DFT results

According to rVV10, BiSbP2S2 in P1 (remark: doubtful: the reference from which the result counts may be unsound) has a ΔH_mix relative to SbPS (P1) and BiPS (P1) of 3.551 meV atom⁻¹.